r2SCAN meta-GGA run on monoclinic MnFeSi₂ (P2₁, monoclinic) finished: bulk modulus B = 193 GPa